Computed values

Crystal  Space group  Case  Method  Remark  Resistivity times mean free path, ρλ (along c) [10⁻¹⁶ Ω m²]
hexagonal CaZnSn  P63/mmc, No. 194  in the unit cell of BaZnSn  GGA-PBEsol  -  59.26
TaNiP  P63/mmc  -  r²SCAN  -  31.06
tetragonal TiMo2Ga  P4/mmm, No. 123  -  r²SCAN  -  12.34
tetragonal CaAl3Zn  I4mm, No. 107  in the unit cell of CaMg3Zn  r²SCAN  -  52.90
Ta2VC2Si  I4mm  -  r²SCAN  -  225.6
tetragonal Mo2Si  I4/mcm, No. 140  -  r²SCAN  -  6.263
tetragonal BaAg2P2  I4/mmm, No. 139  -  GGA-PBEsol  doubtful: two programs disagree under PBEsol  35.88
ScCoNiB2  I-4m2  -  r2SCAN+rVV10  -  6.820